Computed values

When monoclinic HfZr2Ti2N5 in No. 12 is calculated with revPBE, the density of electronic states g(E) within roughly 0.4 eV on either side of the Fermi level is 0.370 states/eV per atom.

When the point defect Vac_Ag^0 in cubic AgAu7 in No. 225 (32-atom supercell) is calculated with r2SCAN+D3(BJ), the density of electronic states g(E) within roughly 0.4 eV on either side of the Fermi level is 0.267 states/eV per atom.